Calculated properties

## Fe5AlSi4 in P4/mmm, (101) surface, 10.8 Å film
LDA results
calculated VBM–CBM gap: 0.00 eV

## In3Ca2 in Fdd2
HSE06 results
calculated VBM–CBM gap: 0.00 eV